First-principles data

Q: What does r2SCAN give for CdHg2ZnS4 (P3m1)?
A: The lowest optical phonon at the zone centre (negative if imaginary) is 19.58 cm⁻¹, the mean lattice thermal conductivity at 300 K is 1.112 W/(m K), the lattice thermal conductivity across the c axis at 300 K is 1.342 W/(m K) and the mean lattice thermal conductivity at 300 K with a single isotope of each element is 1.123 W/(m K).

Task: estimate the PBEsol result for Cd2HgZnSe4 (P3m1).
Answer: lowest optical phonon at the zone centre (negative if imaginary) 22.02 cm⁻¹, mean lattice thermal conductivity at 300 K 1.802 W/(m K), lattice thermal conductivity across the c axis at 300 K 2.092 W/(m K), lattice thermal conductivity along the c axis at 300 K 1.221 W/(m K) and mean lattice thermal conductivity at 300 K with a single isotope of each element 1.820 W/(m K)

Task: estimate the HSE06 result for BaCdGa (P6_3/mmc).
Answer: lowest optical phonon at the zone centre (negative if imaginary) 26.01 cm⁻¹

Q: What does SevenNet-l3i5 (machine-learned potential) give for ZrNiSi (Imma)?
A: The lowest optical phonon at the zone centre (negative if imaginary) is 137.2 cm⁻¹.

Task: estimate the r2SCAN result for HfPd6Zn (P4/mmm) (-0.75% (001) biaxial strain).
Answer: lowest optical phonon at the zone centre (negative if imaginary) 97.04 cm⁻¹

Task: estimate the HSE06 result for Sc3RhZn2 (P4/mmm) (keeping the Y3RhZn2 lattice).
Answer: lowest optical phonon at the zone centre (negative if imaginary) 63.17 cm⁻¹

Q: What does PBEsol give for In5Al2P4As3 (R3m)?
A: The lowest optical phonon at the zone centre (negative if imaginary) is 28.64 cm⁻¹.

Task: estimate the HSEsol result for VMoIrRh (Pmmm).
Answer: lowest optical phonon at the zone centre (negative if imaginary) 118.4 cm⁻¹

Q: What does PBEsol+D3(BJ) give for Li4NI (P4/nmm)?
A: The lowest optical phonon at the zone centre (negative if imaginary) is -267.2 cm⁻¹.

Q: What does PET-OMat-S (machine-learned potential) give for tiemannite (HgSe) (ε_biax = +2% in the (110) plane, all other strains zero)?
A: The lowest optical phonon at the zone centre (negative if imaginary) is 99.33 cm⁻¹.

Q: What does r2SCAN give for IrPt2Al2 (P-3m1) (at 10 GPa)?
A: The lowest optical phonon at the zone centre (negative if imaginary) is 134.4 cm⁻¹.

Task: estimate the PBEsol result for Rh7Al (Fm-3m).
Answer: lowest optical phonon at the zone centre (negative if imaginary) 123.5 cm⁻¹, electron-phonon coupling constant λ 0.362 and electrons' mean free path at 300 K 7.123 nm

Q: What does EAM (force field) give for TaFePtPd (I-4m2) (ε_biax = +2% in the (001) plane, all other strains zero) (remark: doubtful: it relaxed to a cell whose proportions differ from the given one's by over 8%)?
A: The lowest optical phonon at the zone centre (negative if imaginary) is 115.9 cm⁻¹.

Q: What does r²SCAN+D3(BJ) give for LiBiOSe (P4/nmm) (ε_biax = -2.25% in the (001) plane, all other strains zero)?
A: The lowest optical phonon at the zone centre (negative if imaginary) is 64.56 cm⁻¹, the mean electronic relative permittivity is 7.670, the long-wavelength refractive index (mean over directions) is 2.769 and the birefringence (extraordinary less ordinary index) is -0.278.

Task: estimate the EAM (force field) result for NiPtAl2 (Fm-3m).
Answer: lowest optical phonon at the zone centre (negative if imaginary) 128.0 cm⁻¹

Q: What does PBEsol give for SrAl2Te4 (I422)?
A: The lowest optical phonon at the zone centre (negative if imaginary) is 37.13 cm⁻¹, the mean lattice thermal conductivity at 300 K is 1.519 W/(m K), the lattice thermal conductivity across the c axis at 300 K is 0.954 W/(m K), the lattice thermal conductivity along the c axis at 300 K is 2.648 W/(m K) and the mean lattice thermal conductivity at 300 K with a single isotope of each element is 1.533 W/(m K).

Q: What does r2SCAN give for NiSn4 (I4/mmm) (-2.4% biaxial strain in the (001) plane)?
A: The lowest optical phonon at the zone centre (negative if imaginary) is 42.52 cm⁻¹.

Q: What does r²SCAN+D3(BJ)-ATM give for YAgSSe (Cmm2) (uniaxial [010] strain of +2.25%)?
A: The lowest optical phonon at the zone centre (negative if imaginary) is 31.32 cm⁻¹.

Task: estimate the r2SCAN result for Be2Zn3Se4Te (R3m) (-3% (11-20) biaxial strain).
Answer: lowest optical phonon at the zone centre (negative if imaginary) 39.68 cm⁻¹

Q: What does HSE06 give for MoS3 (Imma)?
A: The lowest optical phonon at the zone centre (negative if imaginary) is -290.8 cm⁻¹.

Q: What does optB88-vdW give for PtS6F2 (C2/m)?
A: The lowest optical phonon at the zone centre (negative if imaginary) is 55.85 cm⁻¹.

Q: What does PBEsol give for Ni5SiAs (P4/mmm) (uniaxial strain ∥ [001]: +1%, transverse dimensions constant)?
A: The lowest optical phonon at the zone centre (negative if imaginary) is 145.8 cm⁻¹.

Task: estimate the PBEsol result for Pb7S2Se2Te3 (R-3m).
Answer: lowest optical phonon at the zone centre (negative if imaginary) 23.04 cm⁻¹, mean lattice thermal conductivity at 300 K 1.063 W/(m K), lattice thermal conductivity across the c axis at 300 K 1.033 W/(m K), lattice thermal conductivity along the c axis at 300 K 1.124 W/(m K) and mean lattice thermal conductivity at 300 K with a single isotope of each element 1.065 W/(m K)

Task: estimate the PBEsol result for KYSe2 (R-3m).
Answer: lowest optical phonon at the zone centre (negative if imaginary) 101.5 cm⁻¹

Task: estimate the PBEsol result for M'-YTaO4 (P2/c) (+2% biaxial strain in the (100) plane, other dimensions held).
Answer: lowest optical phonon at the zone centre (negative if imaginary) 103.0 cm⁻¹, mean electronic relative permittivity 4.645 and long-wavelength refractive index (mean over directions) 2.155

Q: What does r²SCAN+rVV10 give for PtTeBr2 (P2_1/m) (keeping the PtTeCl2 lattice)?
A: The lowest optical phonon at the zone centre (negative if imaginary) is 45.42 cm⁻¹.

Q: What does HSE06 give for LaBiAl2O6 (R3)?
A: The lowest optical phonon at the zone centre (negative if imaginary) is 77.46 cm⁻¹.

Q: What does MACE-MPA-0 (machine-learned potential) give for Y2AgP2O (C2/m)?
A: The lowest optical phonon at the zone centre (negative if imaginary) is 81.82 cm⁻¹.

Q: What does LDA give for CsTaAs2 (I-42d)?
A: The lowest optical phonon at the zone centre (negative if imaginary) is -27.86 cm⁻¹.

Task: estimate the PET-OMAD-S (machine-learned potential) result for Al2SiTe (I-42d).
Answer: lowest optical phonon at the zone centre (negative if imaginary) 69.18 cm⁻¹, mean lattice thermal conductivity at 300 K 12.97 W/(m K), lattice thermal conductivity across the c axis at 300 K 13.25 W/(m K), lattice thermal conductivity along the c axis at 300 K 12.42 W/(m K) and mean lattice thermal conductivity at 300 K with a single isotope of each element 13.46 W/(m K)

Task: estimate the r2SCAN result for TiNiSb (P4/nmm).
Answer: lowest optical phonon at the zone centre (negative if imaginary) 58.76 cm⁻¹

Task: estimate the rVV10 result for ordered HfS1.5Te0.5 (P3m1).
Answer: lowest optical phonon at the zone centre (negative if imaginary) 17.27 cm⁻¹